Crystal	Case	Method	Remark	Segregation energy at the most favorable segregation site, referenced to the lowest-energy bulk Ir site (negative means segregation is favorable) [eV]
H at the Σ3(111)[1-10] coherent twin boundary in fcc Ir	1.3 solute atoms per nm²	RPBE	the same calculation in r2SCAN missed its lab check; the solute's site lies off the boundary plane	0.00